| Compound | Symmetry | System | Functional | Remark | Energy of substitution [eV] |
|---|---|---|---|---|---|
| Ti<sub>2</sub>Pd<sub>2</sub>Ni<sub>2</sub>InAl | P-4m2 | Ag at the Pd position (Ag<sub>Pd</sub>), 1 in 8 | PBEsol | - | 1.36 |
| SrCaNi<sub>4</sub>Sn<sub>2</sub> | P-6m2 | Ga at the Sn position (Ga<sub>Sn</sub>), 1 in 8 | SevenNet-l3i5 (machine-learned potential) | - | -0.12 |
| Sn<sub>2</sub>GeSi<sub>9</sub> | P1 | Al at the Sn position (Al<sub>Sn</sub>) (next to 2 Ge and 2 Si), 1 in 4 | HSE06 | doubtful | 0.12 |
| MgIr<sub>2</sub>Sn<sub>2</sub> | P2/c | Sb at the Sn position (Sb<sub>Sn</sub>) (4-fold site), 1 in 12 | PBEsol | - | 0.21 |
| Ba<sub>2</sub>PtZn<sub>3</sub>Ga<sub>4</sub> | P-4m2 | Ni at the Pt position (Ni<sub>Pt</sub>), 1 in 4 | PET-OMat-S (machine-learned potential) | - | 1.21 |
| Ba<sub>4</sub>GeTeI<sub>2</sub> | P2/m | N at the Ge position (N<sub>Ge</sub>), 1 in 4 | HSE06 | doubtful: it includes the strain energy of another functional's geometry | 1.03 |
| Hf4ZrC4 | I4/m | N substituting for C, 1 in 16 | PET-OMat-S (machine-learned potential) | - | -1.93 |
| CaZn<sub>2</sub>Si<sub>2</sub> | I4/mmm | As at the Si position (As<sub>Si</sub>), 1 in 10 | BEEF-vdW | doubtful: it includes the strain energy of another functional's geometry | 0.00 |
| ZrPd3Ge2 | Pmc21 | Hf substituting for Zr, 1 in 4 | HSE06 | - | 0.23 |
| CrSbSe<sub>3</sub> (chromium antimony triselenide) | Pnma | Zn at the Cr position (Zn<sub>Cr</sub>), 1 in 8 | r2SCAN+rVV10 | doubtful: it includes the strain energy of another functional's geometry | 1.51 |
| Hf<sub>4</sub>Ir<sub>3</sub>Cu | I4/mmm | Mn at the Ir position (Mn<sub>Ir</sub>) (8-fold site), 1 in 12 | PET-OMat-S (machine-learned potential) | - | 1.66 |
| BaMg2P2 | I4/mmm | Te substituting for P, 1 in 18 | r2SCAN+D3(BJ)-ATM | doubtful | 0.39 |